{"formula": "MgMn2NP", "sg": "Cmcm", "xc": "GGA-PBEsol", "crystallographic density D_x [g cm⁻³]": 5.378, "mean NN distance [Å]": 1.953, "a [Å]": 3.030, "unit-cell parameter b [Å]": 11.10, "lattice parameter c [Å]": 6.579, "average Mg-site bond length (4 nearest neighbors) [Å]": 2.253}